Simulation summary

Calculations on NaC5H2O5N3·2H2O [P21/m] with HSE06 yield a calculated min. direct gap of 3.47 eV, a density ρ of 1.60 g/cm^3 and an energy relative to competing phases of 460 meV per atom.